First-principles data

We ran rev-vdW-DF2 on B out-diffusion at the Co/Si-terminated CoSi(100) surface (θ_B = 1.3 nm⁻², IS: lowest subsurface minimum at depth ≤ 2.15 Å, FS: lowest on-surface minimum) (remark: not checked against measurements; a host atom moved far off its site; metastable, as a structure with a displaced host atom lies lower) and found that its E_a (overall, without ZPE) is 0.25 eV, its ΔZPE‡ is 0 eV and its attempt frequency at 300 °C is 5.5e+12 s⁻¹.